crystal & symmetry & system & method & remark & result \\
\hline
Ge4Si3 & Cm & neutral Li interstitial, 42-atom cell, Ge-rich & PBEsol & - & E$_f$ 0.2 eV \\
trigonal C$_6$MoSi$_2$Ta$_3$ & P3m1 & neutral antisite Si on the Mo sublattice ($\mathrm{Si_{Mo}}$), 48-atom supercell & r2SCAN & - & density of states N(E) averaged over approximately E$_F$ ± 0.4 eV 0.340 states/eV per atom \\
Li4OBr2 & I4/mmm & - & HSE12s & - & calculated energy band gap 6.3 eV \\
monoclinic Bi$_6$GeO$_3$S$_5$ & Cm & close dopant pair & rVV10 & doubtful: a label or description may not fit the structure that was computed & pair binding energy (negative = bound) -1.393 eV \\